Computed values

We ran PBEsol on orthorhombic ZrNbB₄ (Pmma) (2 + 2 superlattice) and found that its E_f is -0.9 eV/atom.

We ran PBEsol on rhombohedral HgSc₄Sb₄S (R3m) and found that its E_f is -0.4 eV/atom.

We ran PBEsol on tetragonal SrCu₂Te₂ (I4/mmm) and found that its E_f is -0.6 eV/atom.

When orthorhombic Ca₂Pt₂Ga (Immm) is calculated with TPSS (remark: doubtful: it includes the strain energy of another functional's geometry), the E_f is -0.9 eV/atom.

We ran r²SCAN on HfSnO4 (Pmn21) and found that its E_f is -2.6 eV/atom.

We ran r²SCAN on hexagonal CaCuP (P6₃/mmc) and found that its E_f is -1.0 eV/atom.

We ran r2SCAN-L on trigonal ordered Sn₀.₂₅Ge₀.₁₂₅Si₀.₆₂₅ (P3m1) and found that its E_f is 0.2 eV/atom.

We ran HSE06 on tetragonal Zn₃SSe₂ (I4̄m2) and found that its E_f is -0.9 eV/atom.

We ran r2SCAN+SOC on HgHfPd (P4/nmm) (remark: doubtful: it includes the strain energy of another functional's geometry) and found that its E_f is -0.4 eV/atom.

When monoclinic PbGe₂F₆ (C2/m) is calculated with r²SCAN, the E_f is -2.3 eV/atom.

We ran HSE06 on HfZrMg10 (C2/m) and found that its E_f is 0.1 eV/atom.

We ran PBEsol on cubic V₆IrAu (Pm3̄) and found that its E_f is -0.3 eV/atom.

We ran HSE06+D3(BJ) on monoclinic GeSn₂Se₆ (C2/m) (remark: doubtful: it includes the strain energy of another functional's geometry) and found that its E_f is -0.3 eV/atom.

When YTi2N3 (I4/mmm) is calculated with r2SCAN+SOC, the E_f is -1.7 eV/atom.

We ran SevenNet-l3i5+D3(BJ) (machine-learned potential) on rhombohedral ordered Mg₀.₈Zn₀.₂S (R3m) and found that its E_f is -1.4 eV/atom.

When tetragonal Y₂SnAlC (P4/mmm) is calculated with r²SCAN, the E_f is -0.6 eV/atom.

When tetragonal Ba₃ZnN₂O (P4/mmm) is calculated with LDA, the E_f is -1.5 eV/atom.

When tetragonal Nb₂Pd (P4/nmm) is calculated with rev-vdW-DF2, the E_f is -0.2 eV/atom.

When rhombohedral Nb₂Fe₃Sn₂ (R3m) is calculated with LDA, the E_f is -0.3 eV/atom.

We ran PBEsol on triclinic AgZn₃InSe₅ (P1) and found that its E_f is -0.5 eV/atom.

When monoclinic ZnCdHg₂SeS₂Te (Pm) is calculated with r2SCAN+rVV10 (remark: doubtful: it includes the strain energy of another functional's geometry), the E_f is -0.4 eV/atom.

We ran HSE06 on chalcopyrite ZnSnSb₂ and found that its E_f is -0.1 eV/atom.

When orthorhombic SrScAlTeSe₃ (Aem2) is calculated with r2SCAN+D3(BJ)-ATM+SOC (remark: doubtful: it includes the strain energy of another functional's geometry), the E_f is -1.6 eV/atom.

When monoclinic HgMn₃STe₃ (C2) is calculated with r²SCAN, the E_f is -0.6 eV/atom.

When orthorhombic Lu₂InGaN₄ (Amm2) is calculated with PBEsol, the E_f is -0.9 eV/atom.

When Bi2Sb2S3Te3 (R-3m) is calculated with TM (remark: doubtful: it includes the strain energy of another functional's geometry), the E_f is -0.3 eV/atom.

When CaSbS2Br (C2/m) is calculated with PBEsol+D3(BJ) (remark: doubtful: it includes the strain energy of another functional's geometry), the E_f is -1.4 eV/atom.

We ran HSE06 on tetragonal RhAl₅ (P4/mmm) (remark: doubtful: it includes the strain energy of another functional's geometry) and found that its E_f is -0.4 eV/atom.

When Sr2PtZn (Amm2) is calculated with r2SCAN+SOC, the E_f is -0.6 eV/atom.

When Ga2B2P3Sb (R3m) is calculated with r²SCAN, the E_f is -0.2 eV/atom.

When K2AlInO4 (P2/m) is calculated with r2SCAN+D3(BJ), the E_f is -2.2 eV/atom.

When hexagonal ZrZn₃ (P6₃/mmc) is calculated with PBEsol, the E_f is -0.3 eV/atom.